DFT results

At the DFT (PBEsol) level, BiAsSe in Pnma, #62 shows a mean atomic volume of 25 Å^3/atom.